Simulation summary

When C24H34N2O2Si2 (P-1) is calculated with r2SCAN+rVV10, the electrons per atom (filled shells, C 2p) is 3.0, the band centre from the valence band top (filled shells, C 2p) is -4.14 eV, the electrons per atom (filled shells, O 2p) is 4.8 and the band centre from the valence band top (filled shells, O 2p) is -3.32 eV.
We ran r2SCAN on Pm3CsF10 (Fm-3m) and found that its electron density of states mass is 1.6 m_e, its effective density of conduction states at 300 K is 4.9e+19 per cm³, its distance to the next conduction band is 0.78 eV, its hole mass is 37 m_e, its hole density of states mass is 27 m_e and its effective density of valence states at 300 K is 3.5e+21 per cm³.
We ran r2SCAN on Al4Ir2RhCa (R-3m) and found that its shear modulus is 69.3 GPa, its Young's modulus is 170 GPa, its Poisson ratio is 0.23, its density is 7.89 g/cm³, its hydrostatic bulk modulus is 90.9 GPa and its universal anisotropy index is 1.4.
We ran r2SCAN shifted to the HSE06 gap on BiYCa2O6 (R-3) and found that its onset of direct absorption at 1 per μm is 4.21 eV, its theoretical onset above band gap is 0.25 eV, its onset of direct absorption at 10 per μm is 4.37 eV, its direct absorption at 589 nm is 0.00 per μm and its efficiency of an ideal solar cell 0.5 μm thick by direct absorption is 0.0 %.